Computed values

r2SCAN with spin-orbit coupling gives Pb₂Bi₂Po₂S₃ (space group No. 164) an E_inv (r2SCAN, negative for inverted bands) of -0.58 eV.